Simulation summary

compound, case, theory, remark, electric quadrupole coupling constant C_Q of the O-17 nucleus [MHz]
"a-InGaZnO4 (low density, 5.53 g/cc)", "O atom (bonded to 3 In and 1 Zn at 1.96 to 2.25 Å), pristine, quenched model 7", r2SCAN with semicore states, such values missed their lab check; a learned potential made the glass, 1.51